Computed values

Compound, Case, Method, Remark, Oxygen-17 quadrupolar coupling C_Q [MHz], Asymmetry parameter η of the electric field gradient tensor
amorphous InGaZnO4 (a-InGaZnO4), "O atom (of a hydroxyl; neighbours Ga at 1.91 Å (which has 5 O), In at 2.27 Å (6 O), In at 2.57 Å (6 O); H at 0.982 Å; 0.98 Å from the defect) at interstitial H (charge +1; as a hydroxyl; nearest metals Ga at 2.4 Å, In at 2.5 Å, In at 2.7 Å, In at 2.9 Å and In at 3.0 Å)", HSE06 on r²SCAN geometries, "such values missed their lab check; a learned potential made the glass; the sign means little, as η is near 1", -4.97, 0.95